r2SCAN run on Cu6AgIn (#187) finished: formation energy = 0.04 eV per atom
r2SCAN run on Ti4CuAu3 (#99) finished: nearest neighbours (Ti–Au) = 2.67 Å, nearest neighbours (Ti–Cu) = 2.70 Å